Calculated properties

According to r²SCAN+rVV10, double perovskite La2MgGeO6 (01-15) has a surface energy of 1.68 J/m².
According to DFT-r2SCAN, triclinic Ge1 Ni16 P5 (001) in P-1, no. 2 (ISPIN = 1) has a surface energy of 1.72 J/m².
At the DFT-r2SCAN level, orthorhombic As1 Cu1 Pt1 S2 (010) in Cmc21, no. 36 shows a surface energy of 0.54 J/m².
At the DFT-r2SCAN level, monoclinic C5 Hf1 Ta5 (010) in C2/m, no. 12 shows a surface energy of 1.92 J/m².
According to DFT-r2SCAN, the (105) surface of Au3AsS4 in I-42m (remark: perhaps lowered by a distortion) has a surface energy of 0.00 J/m².
At the optB86b-vdW level, the (11-20) surface of PdAu2Te6 in P-31m shows a surface energy of 0.50 J/m².
According to DFT-r2SCAN, the (11-21) surface of CaAgGe in P-62m has a surface energy of 0.89 J/m².
According to r²SCAN+rVV10, orthorhombic ordered GeTe0.25Se0.75 (100) in Pmn21, no. 31 has a surface energy of 0.30 J/m².
According to r²SCAN+rVV10, monoclinic Te3 Th1 Tl2 (10-1) in C2/m, no. 12 has a surface energy of 0.40 J/m².
According to r²SCAN+rVV10, the (230) surface of MgAl2SiN4 in Pmn21 has a surface energy of 2.43 J/m².
According to DFT-r2SCAN, orthorhombic La1 Ni4 Pt1 (201) in Cmmm, no. 65 has a surface energy of 1.81 J/m².
At the DFT-r2SCAN level, orthorhombic Pd5 Sn2 (110) in Ibam, no. 72 shows a surface energy of 1.12 J/m².
According to r²SCAN+U, hexagonal Cs3 F9 Fe2 (10-11) in P63/mmc, no. 194 has a surface energy of 0.21 J/m².
According to DFT-r2SCAN, monoclinic ordered ZnSnAs0.5P1.5 (100) in C2, no. 5 has a surface energy of 0.81 J/m².
According to r²SCAN+rVV10, monoclinic Mg1 O6 Sr2 Te1 (111) in C2/m, no. 12 has a surface energy of 1.57 J/m².
According to DFT-r2SCAN, orthorhombic As1 Ga15 Mo8 O48 (100) in Fmm2, no. 42 has a surface energy of 0.70 J/m².
According to DFT-r2SCAN, monoclinic Au6 Ca1 (100) in C2/c, no. 15 has a surface energy of 0.90 J/m².
According to DFT-r2SCAN, rhombohedral F48 Nb1 Se7 (0001) in R-3, no. 148 (remark: may be polar) has a surface energy of 0.02 J/m².
According to r²SCAN+D4, monoclinic germanium monoarsenide (20-1) has a surface energy of 0.14 J/m².
At the r²SCAN+rVV10 level, the (011) surface of BaCaSb4 in Pm shows a surface energy of 0.58 J/m².
According to DFT-r2SCAN, monoclinic ordered IrAs2.875P0.125 (001) in Pm, no. 6 (remark: may be polar) has a surface energy of 1.25 J/m².
At the r²SCAN+rVV10 level, orthorhombic Fe1 Ge2 Mn3 (101) in Amm2, no. 38 (ISPIN = 1) shows a surface energy of 1.91 J/m².
At the DFT-r2SCAN level, monoclinic Ca2 O6 Ru1 Ti1 (010) in P21/c, no. 14 shows a surface energy of 1.35 J/m².
At the DFT-r2SCAN level, γ-Ni31Si12 (0001) (ISPIN = 1) shows a surface energy of 2.11 J/m².
According to r²SCAN+rVV10, rhombohedral Ba1 I6 K4 (10-11) in R-3c, no. 167 (remark: perhaps lowered by a distortion) has a surface energy of 0.20 J/m².
At the r²SCAN+rVV10 level, the (11-2) surface of Cu16Hg7RuSi8Te24S8 in Cm shows a surface energy of 0.49 J/m².
At the DFT-r2SCAN level, the (100) surface of NaLi3SiO4 in I4/m shows a surface energy of 0.93 J/m².
At the DFT-r2SCAN level, orthorhombic Ge1 Ni1 Zr1 (201) in Pnma, no. 62 (ISPIN = 1) shows a surface energy of 2.12 J/m².
At the DFT-r2SCAN level, monoclinic Au1 In3 Mg6 (31-1) in P21/m, no. 11 shows a surface energy of 0.56 J/m².
At the r²SCAN+rVV10 level, the (010) surface of orthorhombic CaZrO3 in Pnma shows a surface energy of 1.49 J/m².
According to DFT-r2SCAN, cubic Al1 Os1 (310) in Pm-3m, no. 221 has a surface energy of 2.83 J/m².
According to DFT-r2SCAN, rhombohedral Ga4 La3 (02-21) in R-3, no. 148 (remark: perhaps lowered by a distortion) has a surface energy of 0.87 J/m².